1. reaction Rh(acac)(cod)* → Rh(cyclo[CH2CH2CHCHCH2CHCHCH])(acac)* + H* on Rh(111) precovered with 3.8 NH per nm², 1.57 nm² cell, acac: acetylacetonate, cod: 1,5-cyclooctadiene: r2SCAN+rVV10//rev-vdW-DF2 (remark: the same calculation in rev-vdW-DF2 missed its lab check on clean surfaces' barriers; any barrier to entering the layer is left out; the slab's lower magnetic state isn't used) energy of the transition state relative to the gas-phase reactant -1.75 eV
2. Si(100)-2×1 with the dangling bond of every dimer atom saturated by one F, etch step F2(g) → F (on a further Si) + F (on the site's neighbour Si and a further Si), with the surface's Si-Si parted (the first reaction of F2 near the C-Si back bond of (*Si)2CF2; once the site has reacted with 1 F2; C in place of the reacting Si atom), periodic slab with a lateral area of 1.18 nm²: r2SCAN+rVV10 (remark: not checked against measurements) adsorption energy before reaction (negative if bound) -0.16 eV, reaction energy (from the separated reactants to the product) -6.28 eV
3. clean (111) facet of Cu2O, ordered monolayer of the phosphonic acid C4H11O3P (R-PO(OH)2 → RPO3H* + H*, R = butyl, H* on a surface anion), coverage 3.23 molecules nm⁻², 1 per surface cell: optB88-vdW on rev-vdW-DF2 geometries (remark: not checked against measurements; a non-stoichiometric surface may be more stable; includes a rearrangement of the surface) reaction energy per molecule (from the uncoated surface and the gas, negative if favourable) -2.70 eV
4. the gas-phase ion-pair formation e⁻ + MoCp2Br2 → MoCpBr2⁺ + Cp⁻ + e⁻: r2SCAN-D4//ωB97X-D3(BJ) (remark: not checked against measurements) thermochemical threshold energy at 0 K 7.76 eV